KBaP in F-43m was studied in GGA-PBEsol (remark: doubtful), where its static dielectric constant κ equals 10.7.

Within GGA-PBEsol, ordered Zn2Ta0.5Nb0.5N3 in C2 is found to have a static dielectric constant κ of 31.8.

LaAuSO2 in P21 was studied in r²SCAN, where its static dielectric constant κ equals 12.4.

CsCdBiCl6 in P312 was studied in r²SCAN, where its static dielectric constant κ equals 8.1.

Within r2SCAN+D4, ammonium chloride (NH4Cl) in P-43m is found to have a static dielectric constant κ of 6.4. Experiment gives NH4Cl (solid, Pm-3m) a static permittivity of 6.9 (298 K, at 700 kHz).

Ga2AlBP4 in R3m ((11-20) in-plane biaxial strain of -2.25%) was studied in r²SCAN (remark: doubtful), where its static dielectric constant κ equals 10.6.

Within r2SCAN+D3(BJ)-ATM, Y2SiMoO8 in I-4 (+2.4% biaxial strain in the (001) plane) is found to have a static dielectric constant κ of 15.9.

Within r²SCAN, delafossite YCuO2 in R-3m (ε_[11-20] = -2%, uniaxial) is found to have a static dielectric constant κ of 10.2.